Calculated properties

SiF₃-N(SiH₃)₂ + H₃O⁺ acid hydrolysis reaction in water (Si–N cleavage, silicon nitride cluster model), 2 additional explicit water molecules, 1 M etchant, associative mechanism by r2SCAN-D4/SMD//B3LYP-D4 (remark: this method missed its lab check) => Gibbs energy of the reactant complex relative to the separated reactants (25 °C) 34.8 kJ/mol, Gibbs energy of the first transition state relative to the separated reactants (Si-O forms, 25 °C) 64.7 kJ/mol, Gibbs energy of the first intermediate relative to the separated reactants (adduct, 25 °C) 62.2 kJ/mol, Gibbs energy of the second transition state relative to the separated reactants (H transfer, 25 °C) 68.7 kJ/mol, Gibbs energy of the second intermediate relative to the separated reactants (adduct, 25 °C) 37.6 kJ/mol, Gibbs energy of the third intermediate relative to the separated reactants (adduct, 25 °C) 32.2 kJ/mol